Task: estimate the r2SCAN's harmonic phonons result for antifluorite Be₂C.
Answer: band-gap ZPR (fixed lattice, r2SCAN phonons) -219 meV and vibrational correction to E_g at 300 K and fixed lattice constants from r2SCAN lattice dynamics -229 meV